DFT results

gaseous AuBr2⁺, singlet, rearranged, cation of: gold dibromide
functional: ωB97X-D3(BJ)
remark: a ground state's spin is unsure; the ion may have a lower form
Au-Br distance (min.): 2.436 angstrom
angle subtended at Au by two Br atoms: 38 degrees